formula & symmetry & system & functional & remark & result \\
\hline
inverse spinel SnCd2O4 & No. 74 & neutral Cd_i defect, 28 atoms per supercell & PBEsol & - & largest shift of a host atom 2.007 Å \\
W3ZrHf2N6 & No. 143 & - & rSCAN & doubtful: it includes the strain energy of another functional's geometry & energy of mixing from HfWN2 and ZrWN2 in the P-6 structure 2.676 meV/atom \\
ZnMgSSe & No. 160 & (11-20)-oriented surface, slab thickness = 6.0 Å & WC & - & electron affinity 3.48 eV \\
Al3Cu2 & No. 164 & (0001)-oriented surface, slab thickness = 10.1 Å & PBE & - & density of states within about 0.2 eV of the Fermi level 0.430 states/eV per atom \\
Cr2Si2TeS5 & - & atomically thin sheet & PBE & not the ground state; doubtful & largest spin moment on one atom 2.770 μB \\
AlGaN2 & No. 166 & C_N defect (next to 6 Al), dopant: C, 25% & PBEsol & - & lattice constant a 2.930 Å; lattice constant c 29.62 Å; mean distance from the doped site to its 6 nearest neighbours 2.138 Å; change in volume per atom 3.723 % \\
NbTaHfC3 & No. 44 & (010)-oriented surface, slab thickness = 6.7 Å & PBEsol & - & work function 3.38 eV \\
SnGeSb4Te8 & No. 8 & atomically thin sheet, 1 ML & PBEsol & - & calculated smallest direct gap 0.332 eV \\